DFT results

We ran PBE0-D3(BJ) on the gas-phase reaction [La(nPr)3]2 → 2 La(nPr)3 (remark: not checked against measurements) and found that its enthalpy change of dissociation at 298 K is 177.5 kJ/mol and its molar reaction entropy Δ_rS_m at 298 K and 1 bar is 193 J/(mol K).
When the gas-phase dissociative electron attachment e⁻ + SiCl2(NMe3) → SiCl2⁻ + NMe3 is calculated with ωB97M-V//ωB97X-D3(BJ) (remark: not checked against measurements), the reaction threshold energy from thermochemistry at 0 K is 0.08 eV.
When the etch step (*Si)3SiH + F2(g) → (*Si)3SiF + HF(g) (F2 replacing H) on Si(111) with one H on each top Si atom (surface unit cell of 1.15 nm²) is calculated with r2SCAN+rVV10 (remark: not checked against measurements), the overall reaction energy, separated reactants to separated products is -6.65 eV, the reaction energy to the adsorbed products, referenced to the separated reactants, excluding desorption is -6.79 eV and the product desorption energy is 0.14 eV.
We ran scalar-relativistic r2SCAN on an isolated Tc⁰–Pt⁰ atom pair (minimum-energy electronic state among those found) and found that its energy spacing of the two most stable electronic configurations identified at an interatomic distance of 0.4 Å is 0.28 eV, its energy spacing of the two most stable electronic configurations identified at an interatomic distance of 0.45 Å is 0.32 eV, its energy spacing of the two most stable electronic configurations identified at an interatomic distance of 0.5 Å is 0.72 eV, its energy spacing of the two most stable electronic configurations identified at an interatomic distance of 0.6 Å is 0.03 eV, its energy spacing of the two most stable electronic configurations identified at an interatomic distance of 0.7 Å is 0.10 eV and its energy spacing of the two most stable electronic configurations identified at an interatomic distance of 0.8 Å is 0.39 eV.
We ran optB88-vdW//rev-vdW-DF2 on the reaction Ti(CH3CH(CH3)O)3(CH3C(CH3)O)* → Ti(CH3CH(CH3)O)3* + CH3C(CH3)O* on Si-terminated C54-TiSi2(111) (remark: this method puts whole depositions too far uphill) and found that its ΔE_rxn (species adsorbed separately) is -0.18 eV.
When an isolated P⁰–Hf⁰ atom pair (lowest electronic state found, relative to the separated-atom limit) is calculated with scalar-relativistic Hartree-Fock (remark: not checked against measurements), the pair interaction energy at an interatomic distance of 0.25 Å is 10076.7 eV, the pair interaction energy at an interatomic distance of 0.3 Å is 6393.4 eV, the pair interaction energy at an interatomic distance of 0.35 Å is 4272.9 eV, the pair interaction energy at an interatomic distance of 0.4 Å is 2969.7 eV, the pair interaction energy at an interatomic distance of 0.45 Å is 2112.9 eV and the pair interaction energy at an interatomic distance of 0.5 Å is 1523.4 eV.
When the reaction Ir(CH2CHCH2)(CO)3* + H* → Ir(CO)3* + CH3CHCH2* on Ir(211) is calculated with harmonic transition-state theory on rev-vdW-DF2 (remark: this method missed its lab check on barriers; only an estimate, as no saddle converged), the log10(k_rev/s⁻¹) at 300 °C, per site at unit coverages is -6.1.
When an O atom (bonded to 3 Ga; 2.70 Å from the defect) at an O vacancy holding one H (charge -1; as H on metal; the missing O was bonded to 3 Ga; nearest metals Ga at 1.6 Å, In at 1.8 Å, Ga at 2.1 Å, Ga at 3.1 Å and Ga at 3.4 Å) in amorphous ternary oxide containing indium and gallium in a mole ratio of 1 to 5 is calculated with r2SCAN (remark: not checked against measurements; a learned potential made the glass; metals trap two of the electrons, and in HSE06 such forms are almost never as stable as charge +1; without the cell's charged background, about 0.2 eV higher per unit of positive charge; with the core hole its sign may differ), the initial-state ΔBE(O 1s) vs. the O mean in the defect-free film is 0.07 eV and the change in the atom's initial-state O 1s binding energy on introducing the defect is -0.30 eV.